Computed values

| compound | case | method | remark | assigned motion's contribution to the vibrational band [%] |
|---|---|---|---|---|
| (101)-oriented alpha-cristobalite SiO2 with 4.9 Q3 Si-OH surface sites per nm² | band of the bend of CH bonded to two C and Hf (mixed with the bend of OH bonded to Si; the 5th highest in wavenumber of 6 such; 3 modes per cell) at the reacting site after the step O-Hf(C5H5)(NMe2)2* → O-HfH(C5H5)(NMe2)* + MeN=CH2 (earlier: HfCp(NMe2)3 binds at O-H and loses NMe2 as HNMe2), simulation cell of 1.6 nm² | r2SCAN+rVV10 | the product may have lower forms | 64 |